Calculated properties

Compound  Space group  Functional  CBM effective mass [m_0]
Na2AgP  Cmcm  DFT-r2SCAN  0.29